Computed values

formula, symmetry, case, method, remark, result
a-HfO2 with an OH site density of 6.7 sites/nm², -, "reaction HfCpCl3 → Hf(C5H5)Cl2* + Cl* (HfCpCl3 = trichloro(cyclopentadienyl)hafnium), A = 1.19 nm², P = 10 Pa", transition-state theory on rev-vdW-DF2//r²SCAN+rVV10, this method missed its lab check on sticking probabilities; one patch of a glass that a learned potential made, log10(k/s⁻¹) from the adsorbed state at 250 °C 6.0
gas-phase reaction SiI3OCH(CH3)2 → CH3CHCH2 + SiI3OH, -, -, optB88-vdW//PBE0-D3(BJ), not checked against measurements, enthalpy of reaction at 298 K 71.5 kJ mol⁻¹
amorphous In-Ga-Zn oxide (In:Ga:Zn = 3:1:1), -, "O atom (bonded to 3 In; 3.34 Å from the defect) at an O vacancy holding two H (charge 0; as two H on metals; the missing O was bonded to 2 In and 2 Zn; nearest metals Zn at 1.9 Å, In at 2.2 Å, Zn at 2.5 Å, In at 2.5 Å and Zn at 3.0 Å)", DFT (r2SCAN), such values missed their lab check; a learned potential made the glass, electric quadrupole coupling constant C_Q of the O-17 nucleus 6.13 MHz; asymmetry η_Q of the quadrupole coupling tensor 0.23
LiSn, P2/m, "crystal structure from r2SCAN, cell edges b, a, c in order of increasing length", r²SCAN + SOC + Boltzmann transport with a constant mean free path, not checked against measurements, "orbital MR (B ⊥ I, Bλ = 100 T nm, three-axis average) 2.7 %; orbital MR (B ⊥ I, Bλ = 1000 T nm, three-axis average) 53 %; longitudinal orbital magnetoresistance Δρ/ρ at Bℓ = 100 T nm, averaged over three axes 1.3 %; longitudinal orbital magnetoresistance Δρ/ρ at Bℓ = 1000 T nm, averaged over three axes 28 %"
"initially bare Ni(110), after adsorbing 17.7 H per nm²", -, 0.68 nm² cell, r²SCAN+rVV10, its electronic state is in doubt, "pre-modification mean Bader charge of surface Ni that becomes bonded to 1 added H -0.03 e; final-state mean Bader charge of surface nickel bonded to 1 added H 0.09 e; mean Ni–Ni back-bond length before modification, for back bonds that stay intact, surface Ni bonded to 1 of the added H 2.443 Å; average length of the unbroken Ni–Ni back bonds after surface modification, for surface Ni atoms with 1 added H attached 2.456 Å"
zincblende Si0.5Ge0.5, -, "germanium–silicon divacancy (V_Ge–V_Si), an ordered alloy, charge -2, spin 1, about Cs symmetry, nucleus: Ge with 3 Si at 2.41 to 2.42 Å, with the most spin, mean of 2 alike", r²SCAN on HSE06 geometries, -, net unpaired spin inside the atomic Voronoi polyhedron 0.290 electrons
gas-phase dissociative ionization e⁻ + IrMe(CO)4 → IrMe(CO)3⁺ + CO + 2 e⁻, -, -, B2GP-PLYP-D3(BJ)//ωB97X-D3(BJ), not checked against measurements, thermochemical threshold at 0 K 9.64 eV
SiH3OC(CH3)(CHC(CH3)(O))(a) → SiH2OC(CH3)(CHC(CH3)(O))(a) + H(a) on CoSi2 (111) with Si termination, -, -, RPBE//rev-vdW-DF2, "a lower, chelated state may have been missed; the saddle is mainly another motion than the bond's breaking; the reactant is unbound in this method, so this means little", E_a from the adsorbed reactant 0.34 eV
B3 aluminium antimonide, -, "H interstitial (H_i), q = -1, without phonon-carrier scattering", PBEsol (partly with r²SCAN force constants) + T-matrix and Boltzmann transport, the same calculation in r2SCAN missed its lab check on dopants that give free carriers; the defect's scattering is probably a little low, critical defect concentration for a 10% drop in κ_L at 300 K 1e+19 per cm³; critical defect concentration for a 50% drop in κ_L at 300 K 1.5e+20 per cm³
atomic H adsorbed on bare 4H-SiC(11-20), -, coverage of 0.93 nm⁻², rev-vdW-DF2//r²SCAN+rVV10, the same calculation in r2SCAN+rVV10 missed its lab check, "adsorption energy E_ads (negative = exothermic) -3.28 eV; adsorption energy E_ads, with ½ E(H2) as the adsorbate reference -0.85 eV"
interstitial H in a non-crystalline In-Ga-Zn mixed oxide (In:Ga:Zn = 1:1:4 by moles of metal), -, "q = -1, d(H–Ga) = 1.53 Å, d_min(H···O) = 2.46 Å", DFT (r2SCAN), a learned potential made the glass; this method's wavenumbers just missed their lab check, highest H vibrational frequency in the harmonic approximation 2045 cm-1; Bader charge of H -0.39 e
low-density non-crystalline InGaZnO4 (mass density 5.24 g/cm³), -, "O vacancy (charge +1; the missing O was bonded to 1 Ga and 3 Zn; nearest metals Ga at 1.8 Å, Zn at 2.5 Å, Zn at 2.5 Å, Zn at 2.7 Å and Zn at 3.7 Å)", hybrid DFT (HSE06), not checked against measurements; a learned potential made the glass, energy of charge state q minus the mean energy of states q−1 and q+1 (q is never stable when positive) 1.32 eV
organosilicate glass (SiCOH) with CH3/Si = 2/3 (Si27C18O45H54 model), -, "one Ne atom, at the minimum-energy site of one simulation cell, centre 2.84 Å from the closest atom of the guest-free glass, closest contact Ne···H = 2.85 Å", rev-vdW-DF2 on r²SCAN+rVV10 geometries, not checked against measurements; the glass is a bond-switching model, "incorporation energy E_inc (free-gas reference, negative means bound) -0.11 eV"
gaseous Ta(NH2)2, -, name: diamidotantalum, ωB97X-D3(BJ), -, Ta Hirshfeld charge 0.24 e; net Hirshfeld charge per NH₂ group -0.12 e; spin population (Hirshfeld) of the tantalum atom 0.99; net Hirshfeld spin per NH2 fragment 0.01
an isolated pair of neutral Ar and Co atoms, -, "lowest electronic state found, spin-unrestricted", scalar-relativistic r²SCAN, -, ⟨S²⟩ value at R = 1.1 Å 0.75; ⟨S²⟩ value at R = 1.2 Å 0.76; ⟨S²⟩ value at R = 1.3 Å 0.76; ⟨S²⟩ value at R = 1.4 Å 0.76; ⟨S²⟩ value at R = 1.5 Å 0.79; ⟨S²⟩ value at R = 1.6 Å 0.89
bare Cu(111), -, "reaction MoO2Br2 → MoO2Br* + Br*, 0.88 nm² cell, gas at 10 Pa", transition-state theory on r²SCAN+rVV10, "this method missed its lab check on sticking probabilities; a structure isn't fully relaxed; an unconfirmed saddle; the product can fall back, so it assumes a further step that takes 1 s; with estimated vibrations", "log10 of the net rate per site in s⁻¹ at 150 °C, ignoring competing reactions 4.2; log10 of the net rate per site in s⁻¹ at 250 °C, ignoring competing reactions 4.0; log10 of the net rate per site in s⁻¹ at 350 °C, ignoring competing reactions 3.5; log10 of the net rate per site in s⁻¹ at 450 °C, ignoring competing reactions 1.5"